Calculated properties

Q: What does MACE-MPA-0 (machine-learned potential) give for the AuCu$_{2}$SiS$_{4}$(100) surface (space group I$\bar{4}$2m) (5.4 Å slab)?
A: The surface energy is 0.36 J/m².

Q: What does PBEsol give for neutral Nb on the vanadium site (next to 8 V) in NbV$_{5}$Mo$_{2}$ (space group I4/mmm) (vs. pure elements, 32 atoms/cell)?
A: The formation energy is 0.06 eV.

Q: What does TPSS give for Ti$_{4}$N$_{3}$ (space group Cmmm)?
A: The density of states within about 0.4 eV of the Fermi level is 0.491 states/eV per atom.

Q: What does PBEsol give for Co3Ni2Cu3 (space group R3m)?
A: The lattice constant a is 2.463 Å and the lattice constant c is 48.89 Å.

Q: What does HSE06 give for the ordered In$_{0.5}$Ga$_{0.5}$P(11$\bar{2}$0) surface (space group R$\bar{3}$m) (8.0 Å slab)?
A: The mean distance to the nearest neighbour is 2.317 Å, the distance between the film's outermost nuclei is 6.804 Å and the shortest distance between two atoms is 2.176 Å.

Q: What does r2SCAN give for Fe$_{6}$BSi$_{2}$ (space group P$\bar{6}$2m)?
A: The magnetic moment is 1.49 μB per atom.

Q: What does WC give for Zr$_{3}$CP (space group Cmcm)?
A: The density of states within about 0.4 eV of the Fermi level is 0.469 states/eV per atom.

Task: estimate the LDA result for a Mg-for-In substitution (site 2 of 2) in In$_{3}$BiTe$_{4}$ (space group Pmmn) (substitution level 1/12) (remark: doubtful: it includes the strain energy of another functional's geometry).
Answer: substitution energy -0.91 eV

Task: estimate the r2SCAN+rVV10 result for a neutral Zr vacancy (site 2 of 2) in Hf3Zr4N7 (space group R3) (28-atom cell, from the pure elements) (remark: doubtful: it includes the strain energy of another functional's geometry).
Answer: formation energy 2.16 eV

Task: estimate the PBEsol result for neutral interstitial Au in Sr$_{2}$AuSb (space group P4/mmm) (supercell size: 32 atoms).
Answer: density of states within about 0.4 eV of the Fermi level 0.326 states/eV per atom

Q: What does vdW-DF-cx give for the Pd$_{6}$CuZn$_{2}$(100) surface (space group Fmmm) (4.0 Å slab)?
A: The density of states within about 0.2 eV of the Fermi level is 0.761 states/eV per atom.

Q: What does HSE06 give for HfTi$_{4}$N (space group P$\bar{1}$)?
A: The density of states within about 0.4 eV of the Fermi level is 0.502 states/eV per atom.